scandium selenide (Sc3Se4) (space group R-3m) | r2SCAN+rVV10 | G-modulus 21.4 GPa | Young's modulus E 54.9 GPa | Poisson's ratio 0.28 | ρ_calc 4.62 g/cm3 | bulk modulus 39.2 GPa | universal anisotropic index 3.0
BaAu2Zn6 (space group P4/mmm) | r2SCAN | absorptive part of the interband relative permittivity at 3 eV 5.1 | absorptive part of the interband relative permittivity at 5 eV 3.1
Ag2SbBr5 (space group Cm) | r2SCAN+rVV10 | effective electron mass in the b direction 0.37 mₑ | electron m* at 3° relative to [10−1] 0.55 mₑ | electron effective mass m_e* at 22° from the (001) normal 3.5 mₑ
C6H16Cu2N2O12 (space group P-1) | r2SCAN+rVV10 | K_0 24 GPa
cesium cobalt palladium selenide (Cs2Co2PdSe4) (space group Fmmm) | r2SCAN+rVV10 | first-neighbor distance r(Co–Se) 2.36 Å | first-neighbor distance r(Pd–Se) 2.47 Å | first-neighbor distance r(Cs–Se) 3.58 Å
yttrium bismuth selenide (Y4Bi3Se) (space group Cmmm) | r2SCAN+rVV10 | elastic stiffness C11 116 GPa | elastic stiffness C12 18.5 GPa | elastic stiffness C13 60.0 GPa | elastic stiffness C22 158 GPa | elastic stiffness C23 19.7 GPa | elastic stiffness C33 114 GPa
thallium magnesium scandium chloride (TlMgScCl6) (space group P-31c) | r2SCAN+rVV10 | K/G 2.50 | longitudinal speed of sound 3.28 km/s | shear wave velocity 1.67 km/s | average acoustic velocity 1.88 km/s | Debye temperature θ_D 184 K | κ_ph,min 0.40 W/(m K)
Ti-Co-Al compound Ti4Co2Al5 (space group P2/m) | r2SCAN | E_form -0.40 eV/atom
GeSc3Te2 (space group Fddd) | r2SCAN | N_3d(E_F) of Sc in states/(eV·Sc atom) 0.75 | N_4s(E_F) of Ge in states/(eV·Ge atom) 0.004 | N_4p(E_F) of Ge in states/(eV·Ge atom) 0.058 | N_5s(E_F) of Te in states/(eV·Te atom) 0.002 | N_5p(E_F) of Te in states/(eV·Te atom) 0.059
sodium gadolinium palladium fluoride (NaGdPd2F8) (space group I422) | r2SCAN | mean Bader charge on sodium atoms 0.92 e | mean Bader charge on gadolinium atoms 2.38 e | mean Bader charge on palladium atoms 1.18 e | mean Bader charge on fluorine atoms -0.71 e
Sr-Pd-Bi compound Sr3Pd2Bi4 (space group C2/m) | r2SCAN+rVV10 | mean Bader charge on strontium atoms 1.41 e | mean Bader charge on palladium atoms -0.83 e | mean Bader charge on bismuth atoms -0.65 e
potassium iron selenide (K4FeSe4) (space group P42/nmc) | r2SCAN+rVV10 | EFG V_zz (Se) 17.6 ×10²¹ V/m² | (V_xx − V_yy)/V_zz at the Se site 0.41